First-principles data

| crystal | system | method | remark | strain-induced change in total energy [meV atom⁻¹] | τ_shear [GPa] |
|---|---|---|---|---|---|
| zinc blende ZnTe | strained +4.5% in shear between [001] and [110] | mBEEF | doubtful: the cell may not be fully relaxed | 6.879 | 1.194 |